Computed values

| compound | space group | case | functional | result |
|---|---|---|---|---|
| Ca4Fe4P4CN3 | I4mm | - | PBEsol+DMFT | largest long-lived d-shell local moment in the paramagnetic state 0.239 μB; largest instantaneous d-shell magnetic moment 1.660 μB; mass enhancement factor 1.456 |
| V2WFe2 | R-3m | - | PBEsol+DMFT | largest long-lived d-shell local moment in the paramagnetic state 1.114 μB; largest instantaneous d-shell magnetic moment 2.082 μB; mass enhancement factor 2.201 |
| NbVBr6 | Fm-3m | at 3 GPa | PBEsol+DMFT | largest long-lived d-shell local moment in the paramagnetic state 2.885 μB; largest instantaneous d-shell magnetic moment 3.014 μB |
| tetragonal AlMn3Ta2 | No. 123 | - | PBEsol+DMFT | largest long-lived d-shell local moment in the paramagnetic state 0.761 μB; largest instantaneous d-shell magnetic moment 2.011 μB; mass enhancement factor 1.693 |
| trigonal Cu2Ni3Co | No. 164 | - | PBEsol+DMFT | largest long-lived d-shell local moment in the paramagnetic state 1.367 μB; largest instantaneous d-shell magnetic moment 1.760 μB; mass enhancement factor 3.310 |
| Ni3Co | P63/mmc | +2.4% biaxial strain in the (0001) plane | PBEsol+DMFT | largest long-lived d-shell local moment in the paramagnetic state 1.301 μB; largest instantaneous d-shell magnetic moment 1.763 μB; mass enhancement factor 2.598 |
| Ni2Pd2GeSi | P4/mmm | - | PBEsol+DMFT | largest long-lived d-shell local moment in the paramagnetic state 0.048 μB; largest instantaneous d-shell magnetic moment 0.989 μB; mass enhancement factor 1.166 |
| Co8Ag | I4/mmm | - | PBEsol+DMFT | largest long-lived d-shell local moment in the paramagnetic state 1.217 μB; largest instantaneous d-shell magnetic moment 1.734 μB; mass enhancement factor 3.767 |
| tetragonal Pd3CoFe4 | No. 123 | - | PBEsol+DMFT | largest long-lived d-shell local moment in the paramagnetic state 2.803 μB; largest instantaneous d-shell magnetic moment 2.936 μB |
| La2Cr2C3 | C2/m | - | PBEsol+DMFT | largest long-lived d-shell local moment in the paramagnetic state 0.175 μB; largest instantaneous d-shell magnetic moment 1.873 μB; mass enhancement factor 1.136 |
| trigonal Al2FeMn4O | No. 164 | - | PBEsol+DMFT | largest long-lived d-shell local moment in the paramagnetic state 3.132 μB; largest instantaneous d-shell magnetic moment 3.426 μB |
| GdNi4In | F-43m | - | PBEsol+DMFT | largest long-lived d-shell local moment in the paramagnetic state 0.090 μB; largest instantaneous d-shell magnetic moment 1.015 μB; mass enhancement factor 1.498 |
| NbO | Pm-3m | +1.5% uniaxial strain along [111] | PBEsol+DMFT | largest long-lived d-shell local moment in the paramagnetic state 0.114 μB; largest instantaneous d-shell magnetic moment 1.581 μB; mass enhancement factor 1.136 |
| rhombohedral Al3CuCo3 | No. 160 | - | PBEsol+DMFT | largest long-lived d-shell local moment in the paramagnetic state 1.049 μB; largest instantaneous d-shell magnetic moment 1.679 μB; mass enhancement factor 2.327 |
| triclinic Ag6Au2Mn | No. 2 | [100] axis strained uniaxially by -2% | PBEsol+DMFT | largest long-lived d-shell local moment in the paramagnetic state 3.818 μB; largest instantaneous d-shell magnetic moment 3.894 μB |
| tetragonal AuFeY2 | No. 123 | - | PBEsol+DMFT | largest long-lived d-shell local moment in the paramagnetic state 0.872 μB; largest instantaneous d-shell magnetic moment 1.913 μB; mass enhancement factor 1.710 |
| tetragonal SnTi8 | No. 139 | - | PBEsol+DMFT | largest long-lived d-shell local moment in the paramagnetic state 0.208 μB; largest instantaneous d-shell magnetic moment 1.687 μB; mass enhancement factor 1.232 |
| Ti2ZrMoSe8 | C2/m | - | PBEsol+DMFT | largest long-lived d-shell local moment in the paramagnetic state 1.181 μB; largest instantaneous d-shell magnetic moment 2.101 μB |
| rhombohedral VAg3Sc3S8 | No. 166 | with the lattice vectors of Sc3Ag3VSe8 | PBEsol+DMFT | largest long-lived d-shell local moment in the paramagnetic state 1.235 μB; largest instantaneous d-shell magnetic moment 1.924 μB; mass enhancement factor 2.209 |
| trigonal MnLaSbO6 | No. 149 | 6 GPa | PBEsol+DMFT | largest long-lived d-shell local moment in the paramagnetic state 2.950 μB; largest instantaneous d-shell magnetic moment 3.152 μB |
| Y3CuSe6 | P-1 | - | PBEsol+DMFT | largest long-lived d-shell local moment in the paramagnetic state 0.014 μB; largest instantaneous d-shell magnetic moment 0.348 μB; mass enhancement factor 1.001 |
| Co13Sn3 | Pm-3m | - | PBEsol+DMFT | largest long-lived d-shell local moment in the paramagnetic state 1.679 μB; largest instantaneous d-shell magnetic moment 1.871 μB; mass enhancement factor 5.430 |
| monoclinic Pt2V2S6TeSe | No. 8 | - | PBEsol+DMFT | largest long-lived d-shell local moment in the paramagnetic state 0.996 μB; largest instantaneous d-shell magnetic moment 1.980 μB; mass enhancement factor 2.185 |
| tetragonal FeRhMnHf | No. 93 | - | PBEsol+DMFT | largest long-lived d-shell local moment in the paramagnetic state 3.618 μB; largest instantaneous d-shell magnetic moment 3.771 μB |